Simulation summary

## Ti2SiC in No. 194
r2SCAN meta-GGA results
formation energy per atom: -0.9 eV/atom

## Sr2La2O5 in No. 64
r2SCAN meta-GGA results
particle elongation (Gibbs–Wulff construction): 1.02
particle flatness (Wulff model): 1.053
surface area fraction of the dominant form on the equilibrium crystal shape: 26 %
Wulff-averaged surface energy: 0.99 J/m2
formation energy at a particle size of 5 nm: -3.184 eV/atom
sphericity of the Wulff shape: 0.95

## K2SnSe3 in No. 2
derived from HSE06, and from the study of self-trapping (r2SCAN, with the carrier's self-interaction removed), with any spin-orbit correction results
computed bandgap with any SOC correction, minus the depth of the hole polaron level: 0.95 eV

## CaTi2N3 in Immm, (010) surface
r2SCAN meta-GGA results
r2SCAN-calculated energy of nondissociative adsorption of CH4: -0.15 eV

## tetragonal SiS2 (112) surface
r2SCAN+rVV10 results
γ_surf: 0.8 J/m2

## In2GeS in I-42d
HSE06 hybrid DFT results
computed bandgap: 0.6 eV

## In2Ga4O9 in No. 12
DD-RSH-CAM with spin-orbit coupling results
computed energy by which the lowest direct gap exceeds the band gap with the DD-RSH-CAM functional: 0.02 eV

## CoZr31N32 in No. 221
r2SCAN meta-GGA results
bulk elastic modulus: 261 GPa